Calculated properties

Ta3MoW4B4 (Amm2, no. 38); hybrid DFT (HSE06) (remark: doubtful: it includes the strain energy of another functional's geometry); mixing enthalpy with respect to P4/mbm TaWB and P4/mbm MoWB: -8.727 meV per atom